Hf4C3 in C2/m was studied in r2SCAN, where its root-mean-square Fermi velocity equals 4.90 10⁵ m/s.